Task: estimate the PBEsol result for orthorhombic Ca6HfS3Se5 (#42).
Answer: longitudinal speed of sound in a polycrystal 4.794 km/s, transverse speed of sound in a polycrystal 2.841 km/s and elastic Debye temperature 319.1 K